Task: estimate the rVV10 result for a 2D sheet of DySBr (Pmmn, No. 59) (2 layers) (remark: doubtful: the run may have ended in a false, metastable or unconverged electronic or spin state).
Answer: energy of cleavage 0.43 J/m^2

Q: What does GGA-PBEsol give for Sr3Fe2GaO9 (P-3m1, No. 164)?
A: The density of states within about 0.4 eV of the Fermi energy is 0.259 states/eV per atom, the near-EF spin polarization is -24.03 % and the largest on-site spin moment is 2.425 μB.

Q: What does PET-OMAD-S (machine-learned potential) give for Y4Si5Ge (C2/m, No. 12)?
A: The mean atomic volume is 19.7 Å³/atom.

Task: estimate the GGA-PBEsol result for Ca3GeN3 (R-3, No. 148).
Answer: mean atomic volume 15.9 Å³/atom